Calculated properties

B3PW91 predicts that In3GaP2Sb2 (Cm) has a calculated smallest direct gap of 0.637 eV.
vdW-DF2 gives CrMo3Ru2 (R-3m) (-2.4% biaxial strain parallel to (11-20)) a DOS within ~0.2 eV of E_F of 0.800 states/eV per atom, an E_strain of 20.81 meV/atom and an average in-plane stress (σ_xx + σ_yy)/2 (tensile > 0) of -8.889 GPa.
DFT (r2SCAN) predicts that BaSr3H4N4 (Imm2) has a formation enthalpy of -0.8 eV/atom.
DFT (r2SCAN) predicts that aluminum vanadate (F-43m) has a calculated VBM–CBM gap of 3.8 eV.
DFT-PBEsol predicts that BaSrSeSO8 (P3m1) (+1% biaxial strain parallel to (10-10)) has a softest optical mode frequency at q = 0 (negative if unstable) of -55.53 cm^-1, an average ε_∞ of 2.585 and a static refractive index n(0) averaged over directions of 1.608.
PBEsol+D3(BJ) predicts that ZnCdN4F4 (C2/m) has an atomic volume of 14 Å³ per atom.
revTPSS predicts that Na3MnH6 (R-3) has a highest spin moment of any atom of 2.139 Bohr magnetons.
r²SCAN+SOC gives Ag3VS3Se (R3m) a calculated smallest direct gap of 1.029 eV.